{"compound": "Ta₆IrRh", "space_group": "Pm3̄, No. 200", "system": "on the lattice of Mo6IrRh", "method": "HISS+SOC", "calculated band gap E_g [eV]": 0.00}